Simulation summary

- ZrTiCoSi2 (I-4m2), (100) surface, 7.5 Å film: DFT-PBEsol electronic density of states near the Fermi level (within about 0.2 eV) 0.748 states/eV per atom, spin polarization around the Fermi energy -14.64 %, maximum site-projected spin moment 0.417 Bohr magnetons